PET-OMAD-S (machine-learned potential) predicts that Ru₂MoTi (space group P4/mmm) (uniaxial strain ∥ [001]: +3%, transverse dimensions constant) has an energy relative to the unstrained structure of 13.49 meV atom⁻¹ and a uniaxial stress (+ tensile, − compressive) of 9.809 GPa.
DFT-r2SCAN gives beta-quartz SiO₂ (uniaxial [11̄00] strain of +0.75%) an energy relative to the unstrained structure of 0.252 meV atom⁻¹ and a uniaxial stress (+ tensile, − compressive) of 0.998 GPa.
DFT-r2SCAN predicts that AlIrRuTi (space group P4mm) (uniaxial strain ∥ [110]: +2%, transverse dimensions constant) has an energy relative to the unstrained structure of 6.190 meV atom⁻¹ and a uniaxial stress (+ tensile, − compressive) of 7.713 GPa.
PET-OMat-S (machine-learned potential) predicts that brookite TiO2 (space group Pbca) (-3% biaxial strain in the (001) plane) has an energy relative to the unstrained structure of 19.86 meV atom⁻¹ and a mean biaxial stress (tension positive) of -9.555 GPa.